Calculated properties

Within PBEsol+DMFT, calcium titanium oxide (CaTi2O4) (#63) is found to have a largest lasting moment of a d shell in the paramagnet of 0.227 μB, a largest instantaneous moment of a d shell of 1.334 μB and a mass enhancement of the quasiparticles of 1.447.
Within PBEsol+DMFT, the Mn-Re-Al compound Mn2ReAl5 (#38) is found to have a largest lasting moment of a d shell in the paramagnet of 2.570 μB and a largest instantaneous moment of a d shell of 2.941 μB.
Within PBEsol+DMFT, Heusler FeCo2Ga is found to have a largest lasting moment of a d shell in the paramagnet of 2.601 μB and a largest instantaneous moment of a d shell of 2.802 μB.
Ca2FePbO6 (I4/m) (on the lattice of Sr2FePbO6) was studied in PBEsol+DMFT, where its largest lasting moment of a d shell in the paramagnet equals 3.486 μB and its largest instantaneous moment of a d shell equals 3.683 μB.
sodium molybdenum indium fluoride (NaMoIn2F6) (#123) (33% unlike-species pairs, P4/mmm ordering) was studied in PBEsol+DMFT, where its largest lasting moment of a d shell in the paramagnet equals 2.881 μB and its largest instantaneous moment of a d shell equals 2.971 μB.
the Mo-Cr-Mn compound Mo4CrMn3 (#123) (+3% (001) biaxial strain) was studied in PBEsol+DMFT, where its largest lasting moment of a d shell in the paramagnet equals 1.474 μB, its largest instantaneous moment of a d shell equals 2.426 μB and its mass enhancement of the quasiparticles equals 2.512.
Within PBEsol+DMFT, the Ir-Rh-Co-Cu compound IrRh2Co2Cu3 (#69) is found to have a largest lasting moment of a d shell in the paramagnet of 1.182 μB, a largest instantaneous moment of a d shell of 1.733 μB and a mass enhancement of the quasiparticles of 2.205.
lanthanum palladium copper oxide (La2PdCuO6) (#148) was studied in PBEsol+DMFT, where its largest lasting moment of a d shell in the paramagnet equals 0.808 μB and its largest instantaneous moment of a d shell equals 1.115 μB.
the Y-Co-Ga compound YCo2Ga2 (#139) was studied in PBEsol+DMFT, where its largest lasting moment of a d shell in the paramagnet equals 0.151 μB, its largest instantaneous moment of a d shell equals 1.436 μB and its mass enhancement of the quasiparticles equals 1.312.
Na3Li3Zn2NiO6 (P31m) was studied in PBEsol+DMFT, where its largest lasting moment of a d shell in the paramagnet equals 1.900 μB and its largest instantaneous moment of a d shell equals 1.929 μB.
Within PBEsol+DMFT, ordered Hf0.8Zr0.2Ni (#123) is found to have a largest lasting moment of a d shell in the paramagnet of 0.092 μB, a largest instantaneous moment of a d shell of 1.056 μB and a mass enhancement of the quasiparticles of 1.164.
Within PBEsol+DMFT, the Mn-Nb-In compound Mn3NbIn8 (#156) (P = 10 GPa) is found to have a largest lasting moment of a d shell in the paramagnet of 3.683 μB and a largest instantaneous moment of a d shell of 3.787 μB.